Simulation summary

the reactant complex of the gas-phase protolysis Ti(NH2)3I + NH3 → Ti(NH2)4 + HI, singlet by ωB97X-D3(BJ) -> interatomic distance R(Ti-I) for the bond cleaved during the reaction 2.69 angstrom, MBO(Ti–I) for the bond broken during the reaction 0.85, interatomic distance R(H-N) for the bond cleaved during the reaction 1.01 angstrom, MBO(H–N) for the bond broken during the reaction 0.97, Ti-N internuclear distance for the bond formed in going from reactants to products 2.33 angstrom, Mayer bond order of the new Ti–N bond made by the reaction 0.32